Calculated properties

C12H12S4 in P21/c / r²SCAN+D3(BJ) / minimum first-shell distance around H 1.089 Å / longest H–X distance (X = first-shell neighbor) 1.095 Å